Computed values

hydroxylated monoclinic ZrO2(-111), with 4.5 bridging OH per nm², surface Zr atom (bonded to 6 O, and to N of the adsorbate; 1.6 Å below the adsorbate-free surface's top heavy atom) beside intact adsorbed imidazole, coverage 0.75 per nm² by PBEsol ΔSCF on r2SCAN+rVV10 geometries (remark: its lab check passed, but had no case like this; its calibration, in a metal, may not carry over; less sure for a transition metal in a compound) -> core-level Zr 3d5/2 binding energy (from the vacuum level of the adsorbate-free surface, calibrated to one measured line) 185.54 eV
amorphous In-Ga oxide (In:Ga = 1:5), O atom (bonded to 3 Ga; 2.72 Å from the defect) at an O vacancy holding two H (charge +2; as one H on metal and a hydroxyl; the missing O was bonded to 3 Ga; nearest metals Ga at 1.9 Å, Ga at 1.9 Å, Ga at 3.1 Å, Ga at 3.8 Å and Ga at 3.9 Å) by HSE06 on r2SCAN geometries (remark: such values missed their lab check; a learned potential made the glass) -> quadrupole coupling C_Q of ¹⁷O 6.19 MHz
reaction of aqueous HF with Si(SiH₃)₃-H (a cluster model of silicon) that breaks the Si-H bond, explicit solvation by 6 further H2O, 1 mol dm⁻³ etchant, by an associative mechanism by PBE0-D3(BJ)/SMD//B3LYP-D4 (remark: this method missed its lab check; in ωB97M-V/SMD it lies below a neighboring minimum, so is no barrier from that side) -> Gibbs energy of the first transition state relative to the separated reactants (Si-F forms and 2 H transfers, 25 °C) 74.1 kJ/mol
freestanding HfO₂ membrane with (111) faces and 2 cation layers, derived from the polar oIII polymorph (Pca2_1), P ∥ c, 4 × (O → 2 F) per face, 45 Å² cell by r2SCAN+rVV10 (remark: not checked against measurements; it may have no barrier to the lower form; only metastable) -> effective coordination number in cation layer 1 (counted from the polarization's positive face) 6.7, effective coordination number in cation layer 2 (counted from the polarization's positive face) 6.5
gas-phase reaction SiH₂I₂ + HN(CH₃)₂ → SiHI₂N(CH₃)₂ + H₂ by PW6B95-D3(BJ)//ωB97X-D3(BJ) (remark: the same calculation in ωB97M-V missed its lab check on activation energies) -> activation enthalpy at 298 K (from separated reactants, singlet path) 111.1 kJ/mol
AlN, Ti substitutional on Al complexed with a Sc substitutional on Al, charge 0, spin 1/2, about Cs symmetry, nucleus: Al with 4 N at 1.88 to 1.91 Å, 2.98 Å from the atom with the most spin, mean of 2 alike by HSE06 -> net spin on the atom (in its Voronoi cell) 0.003 electrons
wurtzite AlN with Mg on 8.33% of the cation sites and Si on 8.33% of the cation sites, (0001) film at +1% biaxial strain, one quasi-random Al40Mg4Si4N48 cell, uniform polarization reversal through the layered hexagonal structure by r2SCAN+rVV10 (remark: not checked against measurements) -> switching barrier 346.3 meV per formula unit, energy of the reversed state relative to the start, with the dopants left in place 2.1 meV per formula unit, spontaneous polarization (half the charge switched along c) 130.4 μC/cm²
In-Ga-Zn oxide (amorphous, 4:1:1 metal atomic ratio), O atom (bonded to 1 In, 1 Ga and 1 Zn; 2.88 Å from the defect) at interstitial H (charge -1; as a hydroxyl; nearest metals In at 2.4 Å, Ga at 2.5 Å, In at 2.5 Å, In at 2.6 Å and Zn at 2.7 Å) by HSE06 on r2SCAN geometries (remark: such values missed their lab check; a learned potential made the glass; it may ionize in a larger cell; metals trap two of the electrons, and in HSE06 such forms are almost never as stable as charge +1; includes a lasting rearrangement of the glass) -> quadrupole coupling C_Q of ¹⁷O 5.50 MHz
Ni on the Si site at the (114)[11̄0] symmetric tilt grain boundary in C11b WSi₂, A = 0.82 nm² per solute by r²SCAN (remark: not checked against measurements; the fracture surfaces are metastable) -> Rice-Wang change in the work of separation per solute atom (negative if embrittling) (solute at its most stable site on either fracture surface) 1.38 eV, change in the work of separation per area (solute at its most stable site on either fracture surface) 0.27 J/m², free-surface segregation energy from a substitutional site in bulk WSi2 (negative if bound) (solute at its most stable site on either fracture surface) -0.59 eV
monoclinic WO₃ (P2₁/c, monoclinic), Rh substitutional on W by DD-RSH-CAM -> distance from the Rh atom to its nearest neighbour, O (charge -1) 1.75 Å, displacement of the Rh atom from the lattice site (charge -1) 0.24 Å, distance from the Rh atom to its nearest neighbour, O (charge -2) 1.89 Å, displacement of the Rh atom from the lattice site (charge -2) 0.23 Å, distance from the Rh atom to its nearest neighbour, O (charge -3) 1.94 Å, displacement of the Rh atom from the lattice site (charge -3) 0.18 Å
α-cristobalite SiO2(101) with 4.9 single silanols per nm², band of the bend of OH bonded to Si (mixed with the Si-O stretch of OH bonded to Si; motion of the slab's own bonds; one mode per cell) at the reacting site before the step O-SiMe3* + SiH2(NEt2)2 → O-SiH2(NEt2)* + SiMe3(NEt2) (earlier: SiMe3(NMe2) binds at O-H and loses NMe2 as HNMe2), 1.6 nm² cell by r2SCAN+rVV10 -> share of the named motion in the band 63 %
dissociation of adsorbed MoO₂Br₂ into adsorbed MoO₂Br and Br on Mo/Si-terminated tetragonal MoSi₂(110) by r2SCAN+rVV10//rev-vdW-DF2 (remark: this method puts whole depositions too far uphill) -> reaction energy (each species adsorbed separately) 0.15 eV
AlEt3 adsorbed on Si0.5Ge0.5(100)-(2×1), with one Cl on each dimer atom, coverage 0.82 per nm², reacted: split into AlC4H10Cl (with Cl from the surface, unbound) and C2H5 (on Si), 1 Al-C bond opened by r2SCAN+rVV10 (remark: not checked against measurements; one random arrangement of the alloy; counts from the monomer, though the vapour can be largely dimers; other products may be lower) -> reactive adsorption energy from the gas (negative if exothermic) -1.85 eV
ZnO, Pd substitutional on Zn, q = +1, 3 unpaired e⁻, directional avg., excl. free-carrier scattering by r2SCAN + T-matrix and Boltzmann transport (remark: this method missed its lab check on dopants that give free carriers; the defect's scattering is probably a little low; leaves out scattering by the defect's spin or reorientation) -> threshold defect concentration (lowering the lattice thermal conductivity at 300 K by 10%) 1.4e+19 cm⁻³, threshold defect concentration (lowering the lattice thermal conductivity at 300 K by 50%) 2.8e+20 cm⁻³
In-Ga-Zn oxide (amorphous, 1:4:1 metal atomic ratio), H atom (of a hydroxyl; nearest O at 0.969 and 2.32 Å; its O has Ga at 2.08 Å (which has 6 O), In at 2.11 Å (5 O), In at 2.46 Å (5 O)) at interstitial H (charge -1; as a hydroxyl; nearest metals In at 2.4 Å, Ga at 2.5 Å, Ga at 2.7 Å, In at 2.8 Å and In at 2.8 Å) by LAK on r2SCAN geometries (remark: such values missed their lab check, which had only other elements; a learned potential made the glass; metals trap two of the electrons, and in HSE06 such forms are almost never as stable as charge +1; includes a lasting rearrangement of the glass) -> quadrupole coupling C_Q of ²H 0.286 MHz, field-gradient asymmetry η 0.05
Ge, interstitial Fe, at the measured lattice, charge +1, spin 3/2, about C3v symmetry, nucleus: Ge with 4 Ge at 2.43 to 2.49 Å and 1 Fe at 2.57 Å, 2.57 Å from the atom with the most spin by PBEsol on HSE06 geometries (remark: the isotropic part lacks core polarization) -> isotropic ⁷³Ge hyperfine coupling a 0.39 MHz, axial ⁷³Ge hyperfine coupling b (A∥ = a + 2b) 0.40 MHz